Simulation summary

formula & system & method & remark & C_Q (e²qQ/h) of ²H [MHz] & asymmetry parameter η of the electric field gradient tensor \\
\hline
InGaZnO4 (amorphous) & H atom (neighbours Ga at 1.73 Å (which has 4 O), In at 2.11 Å (5 O), In at 2.45 Å (5 O); nearest O at 2.56 and 2.66 Å) at an O vacancy holding one H (charge +1; as H on metal; the missing O was bonded to 3 In and 1 Ga; nearest metals Ga at 1.9 Å, In at 2.2 Å, In at 2.4 Å, In at 2.6 Å and Ga at 3.6 Å) & r2SCAN meta-GGA & such values missed their lab check, which had only other elements; a learned potential made the glass & 0.055 & 0.22 \\